When tetragonal N5 Rb3 W2(101) (I4₁) is calculated with r2SCAN meta-GGA (remark: may be polar), the surface energy is 0.8 J/m². We ran DFT (PBEsol) on hexagonal Hg1 N1 Ti2(101̄0) (P6₃/mmc) and found that its surface energy is 1.8 J/m². When hexagonal In3 Sc10 Te3(112̄2) (P6̄2m) is calculated with r²SCAN+rVV10, the surface energy is 1.2 J/m². When monoclinic Ba2 O10 Ru3(001) (C2/m) is calculated with r2SCAN meta-GGA, the surface energy is 0.6 J/m². We ran r2SCAN meta-GGA on the (221) surface of ThIr3 (Pm-3m) and found that its surface energy is 1.6 J/m². We ran r2SCAN meta-GGA on trigonal Mg2 Mn2 Nb2 O9(011̄4) (P3̄c1) and found that its surface energy is 1.1 J/m². We ran r²SCAN+rVV10 on half-Heusler YbNiBi(310) and found that its surface energy is 1.3 J/m². When the (100) surface of ZnAs2 (I4122) is calculated with r²SCAN+rVV10, the surface energy is 0.8 J/m². We ran r2SCAN meta-GGA on monoclinic Ag2 Hg1 S3 Se1 Si1(001) (Cm) and found that its surface energy is 0.3 J/m². When tetragonal Ba8 Cd1 O48 Sr7 Ti16(110) (I4mm) is calculated with r2SCAN meta-GGA, the surface energy is 1.1 J/m². When orthorhombic La2 Ni1 Sn4(001) (Amm2) (no spin) is calculated with r2SCAN meta-GGA, the surface energy is 1.0 J/m². When triclinic Ag16 In1 Se32 Y15(011̄) (P1) is calculated with r2SCAN meta-GGA (remark: perhaps lowered by a distortion), the surface energy is 0.6 J/m². When tetragonal Cr1 V8(211) (I4/mmm) is calculated with r2SCAN meta-GGA, the surface energy is 2.7 J/m². We ran r2SCAN meta-GGA on cubic Os1 Re1 V2(331) (Fm3̄m) and found that its surface energy is 3.4 J/m². We ran r2SCAN meta-GGA on rhombohedral Fe3 Ge2(101̄1) (R3̄m) and found that its surface energy is 1.4 J/m². We ran r2SCAN meta-GGA on orthorhombic As1 Cu1 Pt1 S2(130) (Cmc2₁) and found that its surface energy is 0.7 J/m². We ran DFT (PBEsol) on tetragonal Ag1 Hf2(107) (I4/mmm) and found that its surface energy is 1.9 J/m². We ran r2SCAN meta-GGA on monoclinic Cd3 O8 P2(001) (P2₁/c) and found that its surface energy is 0.6 J/m². When monoclinic Cu1 Ga3 Zr2(201̄) (Cm) is calculated with r²SCAN+rVV10, the surface energy is 1.9 J/m². We ran r2SCAN meta-GGA on tetragonal Be1 Hg3 Se4(001) (I4̄2m) and found that its surface energy is 0.2 J/m². We ran r2SCAN meta-GGA on cubic As6 Rh7 Tb4(110) (Im3̄m) and found that its surface energy is 1.5 J/m². We ran r2SCAN meta-GGA on the (10-10) surface of Ti2Cr3Si (P63/mmc) (no spin) and found that its surface energy is 2.9 J/m². We ran r²SCAN+rVV10 on cubic Ag1 Cu4 Er1(111) (F4̄3m) and found that its surface energy is 1.8 J/m². We ran r²SCAN+U+rVV10 on the (101) surface of Ba2CuScO4 (P4/mmm) (another cut) and found that its surface energy is 1.1 J/m². When the (0001) surface of ScInSe2 (R-3m) is calculated with r2SCAN meta-GGA, the surface energy is 0.1 J/m². We ran r²SCAN+rVV10 on cubic ordered Cd₀.₂₅Zn₀.₇₅Te(310) (P4̄3m) (remark: perhaps lowered by a distortion) and found that its surface energy is 0.5 J/m². We ran DFT (PBEsol) on antiperovskite Sc₃AlC(310) and found that its surface energy is 1.9 J/m². When orthorhombic Al1 O1 Zr3(131) (Cmcm) is calculated with r²SCAN+rVV10, the surface energy is 2.0 J/m². We ran r2SCAN meta-GGA on hexagonal Ga3 Sb3 Zr10(0001) (P6̄2m) and found that its surface energy is 1.5 J/m². When hexagonal Ga1 Sn1 Sr1(0001) (P6₃/mmc) is calculated with r2SCAN meta-GGA, the surface energy is 0.8 J/m². When the (010) surface of GeAs2 (Pbam) is calculated with r²SCAN+D4, the surface energy is 0.2 J/m². When tetragonal Ge1 Sc1 Se1(001) (P4/nmm) is calculated with r2SCAN meta-GGA, the surface energy is 0.3 J/m².